DFT results

V_N–H complex near the Si3N4/polar GaN interface, in the GaN, 1.4 Å away from interface 1 with Si3N4, gallium face (0001); TASK (remark: one site in one model; one charge is only metastable; the passivant doesn't stay bonded at the defect; its depth differs with its charge; the same calculation in HSE06 missed its lab check); transition level above valence band of GaN (+3/+2): -0.54 eV
Ga dangling bond with three N back-bonds and added OH near the SiO2 interface on the polar faces of GaN, in the GaN, 0.7 Å away from interface 1 with SiO2, gallium face (0001); TASK (remark: one site in one model; one charge is only metastable; a lower structure may be missing; the passivant also bonds to other atoms; its depth differs with its charge; the same calculation in HSE06 missed its lab check); transition level above valence band of GaN (+1/0): -1.20 eV
N-vacancy defect near the interface between HfO2 and GaN(0001), 1.5 Å deep in GaN from interface 1, the Ga-polar (0001) face of GaN in contact with HfO2, 4-fold Ga coordinated; HSE06 (remark: one site in one model; one charge is only metastable; not converged with the cell's size; this method missed its lab check); transition level above valence band of GaN (-1/-2): 3.83 eV; transition level below conduction band of GaN (-1/-2): -0.62 eV; transition level above valence band of amorphous HfO2 (-1/-2): 4.89 eV; transition level below conduction band of amorphous HfO2 (-1/-2): 0.66 eV; transition level above valence band of GaN (-1/-3): 3.79 eV; transition level below conduction band of GaN (-1/-3): -0.58 eV
Ga vacancy near the Al2O3/GaN(0001) interface, in the GaN, 3.4 Å away from interface 1 with Al2O3, gallium face (0001); r2SCAN (remark: one site in one model; a metastable level in HSE06; the same calculation in HSE06 missed its lab check); transition level above valence band of GaN (0/-1): 1.07 eV; transition level above valence band of GaN (-1/-2): 1.34 eV; transition level above valence band of GaN (-2/-3): 1.18 eV
near-interface H interstitial at Al2SiO5 on GaN(0001), amorphous Al2SiO5 side of interface 2, 2.8 Å in, GaN N face (000-1), bonds to 1 O when q = +1, to 1 Al when q = -1; r2SCAN (remark: one site in one model; a metastable level in HSE06; its depth differs with its charge; the same calculation in HSE06 missed its lab check); transition level above valence band of GaN (0/-1): 0.26 eV